| Crystal | Space group | Case | Functional | Remark | Result |
|---|---|---|---|---|---|
| TaNb2CN2 | Cm | - | HSE06 | - | density of states within about 0.2 eV of the Fermi level 0.383 states/eV per atom |
| Ta4NiPd5 | Cmmm | - | LDA | - | density of states within about 0.2 eV of the Fermi level 0.699 states/eV per atom |
| Ti2TaNb3 | Cmmm | on the lattice of Ti2TaMo3 | r²SCAN | - | density of states within about 0.2 eV of the Fermi level 1.583 states/eV per atom |
| α-Ti | P63/mmc | -1% uniaxial strain along [11-20] | AM05 | - | density of states within about 0.2 eV of the Fermi level 1.141 states/eV per atom; mean Fermi velocity 2.675 10⁵ m/s; energy relative to the unstrained cell 1.014 meV/atom; uniaxial stress, positive in tension -1.428 GPa |
| LuO3 | Cmcm | -2% biaxial strain in the (001) plane | TM | - | density of states within about 0.2 eV of the Fermi level 1.040 states/eV per atom |
| MgSn | #187 | - | rMS-RPBEl | - | density of states within about 0.2 eV of the Fermi level 0.455 states/eV per atom |
| SnCSi | #44 | under biaxial strain of +2.4% in the (001) plane, other dimensions fixed | TM | - | density of states within about 0.2 eV of the Fermi level 0.192 states/eV per atom |
| Sc₃Pt₂Zn | #123 | - | TM | doubtful | density of states within about 0.2 eV of the Fermi level 0.526 states/eV per atom |
| LiZnGe | #216 | - | HSE06 | - | density of states within about 0.2 eV of the Fermi level 0.318 states/eV per atom; mean Fermi velocity 12.07 10⁵ m/s; shear modulus (Hill average) 2.90 GPa; Young's modulus (Hill average) 8.53 GPa; elastic constant C11 50.45 GPa; elastic constant C12 43.37 GPa |
| TaIrRhZn | I-4m2 | +0.75% uniaxial strain along [001] | OFR2 | - | density of states within about 0.2 eV of the Fermi level 0.303 states/eV per atom; mean Fermi velocity 7.040 10⁵ m/s; energy relative to the unstrained cell 0.527 meV/atom; uniaxial stress, positive in tension 1.275 GPa |
| MgIr₂In | #225 | - | vdW-DF | - | density of states within about 0.2 eV of the Fermi level 0.311 states/eV per atom; mean Fermi velocity 8.502 10⁵ m/s |
| Nb₅Pt | #65 | - | rev-vdW-DF2 | - | density of states within about 0.2 eV of the Fermi level 0.782 states/eV per atom |